Computed values

[r2SCAN with HSE06 band edges] rhombohedral YOF [R-3m], O vacancy, in the growth that favours it most (remark: further charges may be stable): E_form (E_F at midgap) = -1.83 eV
[DFT (r2SCAN)] Gd₂IrO₆ (gadolinium iridium oxide) [P2₁2₁2₁], (010) surface plane, Gd-terminated, with O beneath, from the bulk band edges: E_vac − E_VBM = 4.38 eV
[r2SCAN with HSE06 band edges] Ba₃Al(BO₃)₃ [R3̄], Si-on-B substitution, under the most favorable growth conditions for the defect: E_form (E_F at midgap) = 0.62 eV
[r2SCAN+rVV10 with HSE06 band edges] ordered Mg₀.₂₅Cd₀.₇₅S [P4̄3m], S self-interstitial: emission bandwidth at 300 K for electron capture by a center of charge +1 = 0.38 eV
[r2SCAN with HSE06 band edges] Cs(NH₃)NH₂ [Pnma], Ca-on-Cs substitution, chemical potential limit: equilibrium with host decomposition phases: formation energy E_f of the defect with charge +1 for a Fermi level at the top of the valence band = -1.51 eV, formation energy E_f of the defect with charge 0 for a Fermi level at the top of the valence band = 2.15 eV
[DFT (r2SCAN)] monoclinic zirconium dioxide, Nb-on-Zr substitution paired with F in an interstitial position (remark: Nb_Zr–F_i(+2) can rearrange into a lower defect; Nb_Zr–F_i(+2) is lower with its parts further apart; Nb_Zr–F_i can rearrange into a lower defect; the host may rearrange around Nb_Zr–F_i(+2)): transition level ε(+/2+) measured from the VBM = -0.25 eV
[hybrid DFT (HSE06)] Sr2ScGaS5 [Cmc21], Pm on Sr's site, site 4a at 0 0.13 0.36 (remark: further charges may be stable; 4f levels left out): transition level ε(0/+) measured from the VBM = 2.88 eV, transition level ε(0/+) measured down from the CBM = 0.05 eV
[hybrid DFT (HSE06)] wurtzite gallium(III) nitride [P6₃mc], Sn-on-Ga substitution paired with a Sn-on-Ga substitution: pairing energy (positive if bound) for Fermi energy at the valence band edge = -0.50 eV, pairing energy (positive if bound) for Fermi energy at mid-gap = -0.50 eV, pairing energy (positive if bound) for Fermi energy at the conduction band edge = -0.37 eV, pairing energy (positive if bound) for neutral pair from neutral constituents = -0.36 eV
[DFT (r2SCAN)] cubic perovskite LAO, neutral missing Al atom, under aluminum-rich conditions: defect formation energy (no ionic relaxation) = 14.34 eV, total moment difference (final − initial) = 1 μB
[DFT (r2SCAN)] Ta₀.₂₅Cr₀.₇₅ [Im3̄m], random substitutional alloy: average volume per atom = 14.3 Å³/atom
[r2SCAN+rVV10] (101) Ba₈Bi₄OF₂ surface [I4/mmm], Ba-terminated, with Bi, Ba and F beneath, from the bulk band edges: E_vac − E_CBM = 2.04 eV
[r2SCAN with HSE06 band edges] RbTmO₂ (rubidium thulium oxide) [R3̄m], N-on-O substitution (remark: 4f levels left out): transition level ε(2+/3+) measured from the VBM = 0.11 eV, transition level ε(2+/3+) measured down from the CBM = 5.05 eV, transition level ε(+/2+) measured from the VBM = 0.56 eV, transition level ε(+/2+) measured down from the CBM = 4.60 eV, transition level ε(0/+) measured from the VBM = 1.38 eV, transition level ε(0/+) measured down from the CBM = 3.78 eV
[DFT (r2SCAN)] YAM (yttrium aluminum monoclinic), (201̄) surface plane, terminated by a half-occupied layer of AlO₂, with a half-occupied layer of Y₄O₅, a half-occupied layer of AlO₂ and AlO₂ beneath: outward shift δz of outer Al atoms with respect to mid-slab = -0.31 angstrom
[DFT (r2SCAN)] LiGe (lithium germanide) [I4₁/amd], (001) surface plane, Li-terminated, with Ge beneath: outward shift δz of outer Li atoms with respect to mid-slab = 0.09 angstrom
[r2SCAN with HSE06 band edges] AgCd₂AlO₄ (silver cadmium aluminum oxide) [I4̄2m], Sr-on-Ag substitution, chemical potential limit: equilibrium with host decomposition phases: E_form (E_F at midgap) = 0.01 eV
[PBE0] wurtzite AlN [P63mc], C on N's site next to Li on Al's site (remark: C_N–Li_Al(+4) can rearrange into a lower defect; C_N–Li_Al(+4) may not be converged; C_N–Li_Al can rearrange into a lower defect): pairing energy (positive if bound) for (C_N-Li_Al)•••• from C_N••• + Li_Al• = 5.90 eV